* NbMgAc₂O₆ (P2₁/c, no. 14): DFT-r2SCAN d_NN(Nb–O) 2.05 Å, d_NN(Mg–O) 2.08 Å, d_NN(Ac–O) 2.53 Å
* Cs2CdMnCl6 (Fm-3m): r2SCAN+U+rVV10 d_NN(Mn–Cl) 2.53 Å, d_NN(Cd–Cl) 2.62 Å, d_NN(Cs–Cl) 3.64 Å
* Fe₄MnW (F-43m, no. 216): DFT-r2SCAN first-neighbor distance r(Fe–Fe) 2.37 Å, d_NN(Mn–Fe) 2.78 Å, d_NN(W–Fe) 2.78 Å
* Ce₃LaCs₄S₈ (R-3m, no. 166): r2SCAN+rVV10 d_NN(Ce–S) 2.88 Å, d_NN(La–S) 2.91 Å, d_NN(Cs–S) 3.50 Å
* Ga₄Pt₃Ca (P4/mmm, no. 123): DFT-r2SCAN d_NN(Pt–Ga) 2.52 Å, d_NN(Ca–Pt) 3.24 Å
* RbH₃As₄O₁₂ (P1, no. 1): DFT-r2SCAN d_NN(H–O) 0.98 Å, d_NN(As–O) 1.64 Å, d_NN(Rb–O) 2.94 Å
* Sn₅As₄Se (C2/m, no. 12): DFT-r2SCAN d_NN(Sn–As) 2.86 Å, d_NN(Sn–Se) 2.96 Å
* InAg₂Mg₆ (Immm, no. 71): DFT-r2SCAN d_NN(Mg–Ag) 2.71 Å, d_NN(Ag–In) 2.84 Å, d_NN(Mg–In) 3.02 Å
* ZrMn3P2 (C2/m): DFT-r2SCAN d_NN(Mn–P) 2.21 Å, d_NN(Zr–P) 2.73 Å
* C12H14Cl2I4N2Pb (P21/c): r2SCAN+rVV10 d_NN(N–H) 1.03 Å, d_NN(H–C) 1.08 Å, first-neighbor distance r(C–C) 1.38 Å, d_NN(C–Cl) 1.74 Å, d_NN(H–I) 2.55 Å, d_NN(Pb–I) 3.19 Å
* InMg₂Y (F-43m, no. 216): DFT-r2SCAN d_NN(Mg–In) 3.15 Å, first-neighbor distance r(Mg–Mg) 3.15 Å, d_NN(Y–Mg) 3.15 Å
* potassium hexafluoroniobate(V) (KNbF₆) (P4₂/mcm, no. 132): DFT-r2SCAN d_NN(Nb–F) 1.90 Å, d_NN(K–F) 2.60 Å
* Ir₈YSr₃ (R3m, no. 160): DFT-r2SCAN first-neighbor distance r(Ir–Ir) 2.67 Å, d_NN(Sr–Ir) 3.12 Å, d_NN(Y–Ir) 3.12 Å
* C₅H₁₀N₁₀O₂ (P-1, no. 2): r2SCAN+rVV10 d_NN(H–N) 1.03 Å, d_NN(C–H) 1.09 Å, first-neighbor distance r(N–N) 1.13 Å, d_NN(C–N) 1.17 Å, d_NN(O–N) 1.24 Å
* Cu₂Pd₇Ba₃ (R-3m, no. 166): DFT-r2SCAN d_NN(Pd–Cu) 2.59 Å, first-neighbor distance r(Pd–Pd) 2.80 Å, d_NN(Ba–Pd) 3.23 Å, d_NN(Ba–Cu) 3.24 Å
* Al₄Ag₂Ca₃ (C2/m, no. 12): DFT-r2SCAN first-neighbor distance r(Al–Al) 2.67 Å, d_NN(Ag–Al) 2.70 Å, d_NN(Ca–Ag) 3.11 Å, d_NN(Ca–Al) 3.11 Å